Simulation summary

At the r2SCAN+rVV10 level, Fd-3m LaRh<sub>2</sub> (100)/I4/mcm AgAuF<sub>4</sub> (100) shows a shortest interatomic distance across the interface of 2.18 angstrom and an interfacial dipole of -3.12 eV.
According to r2SCAN+rVV10, Fm-3m ScS (100)/Fm-3m ScN (100) has a shortest interatomic distance across the interface of 2.10 angstrom and an interfacial dipole of -0.25 eV.